Calculated properties

Compound; Space group; System; Theory; Remark; Result; measured
lithium zinc sulfide Li2Zn3S4; P-4m2; -; DFT-r2SCAN; -; magnetic moment per atom 0.00 μB/atom; -
titanium antimonide Ti5Sb3; I4/mcm; -; DFT-r2SCAN; the magnetic order is undecided; magnetic moment per atom 0.13 μB/atom; -
PbFCl-type LaOCl; -; -; DFT-r2SCAN; -; "calculated density 5.38 g/cm^3; decomposition energy (negative if stable) -206 meV atom⁻¹; cohesive energy (E_coh) 6.19 eV per atom"; density = 5.41 g/cm³ (PbFCl type, X-ray density from lattice constants, X-ray diffraction)
CdTe grown at 1000 °C (anion share 1) with Cu at a doping level of 10^20.7 cm⁻³; -; -; VASP (PBEsol); -; "log10 of the p-type carrier density in 1/cm³ 20.46; log₁₀ solid solubility (cm⁻³) 20.28; thermodynamic supersaturation 0.140 eV"; -
rhombohedral Al4C3; -; (0001) facet; DFT-r2SCAN; -; VBM depth below vacuum 4.13 eV; -
CaMgSi; P-62m; -; DFT-r2SCAN; -; "calculated density 2.26 g/cm^3; cohesive energy (E_coh) 3.31 eV per atom"; -
lanthanum tantalum oxide LaTaO4; C2/c; element: O, temperature: 1200, vacancies: 2; PET-MAD, by classical dynamics; -; "log₁₀ Dtr of O (or upper bound) at 1200 K for a vacancy fraction of 2% on its sublattice (universal-potential MD) -6.60 cm²/s; base-10 logarithm of the oxygen ion conductivity (or its upper limit) at 1200 K with 2% vacancies on the oxygen sublattice from molecular dynamics using a universal machine-learning potential -1.33 S/cm; Ea for O diffusion (2% O-site vacancies, uMLIP-MD) 0.46 eV"; -
Sc2Zr3Te10; C2/m; -; DFT-PBE; -; magnetic moment per atom 0.00 μB/atom; -
GaSb grown at 520 °C (anion share 0.5) with Zn at a doping level of 10^18.5 cm⁻³; -; -; our DFT code (r2SCAN); -; "log10 of the p-type carrier density in 1/cm³ 18.56; thermodynamic supersaturation -0.813 eV"; -
NbGeB; Cmcm; (010) facet; r2SCAN+rVV10; -; work function φ 4.46 eV; -
zirconium copper silicide ZrCu2Si2; I4/mmm; -; DFT-r2SCAN; -; volume 14.2 Å³ per atom; -
GaP grown at 800 °C (anion share 0.7) with Zn at a doping level of 10^17.05 cm⁻³; -; -; our DFT code (r2SCAN); in holes, at the solubility limit; doping limit in cm⁻³ (log10) 19.85; -
MoSe2, doped with 10^20.7 cm⁻³ Nb, grown at 700 °C with anion share 1; -; -; VASP (PBEsol with hybrid band edges); an upper limit; log10 of the compensating charge density in cm⁻³ 12; -
TiCl2F2; I4/mmm; -; DFT-HSE06; -; theoretical minimum direct band gap 2.60 eV; -
Li2P2S6; C2/m; -; r2SCAN+D4; -; formation enthalpy -0.68 eV per atom; -
AlTeI; R-3m; -; r2SCAN+rVV10; -; volume 35.4 Å³ per atom; -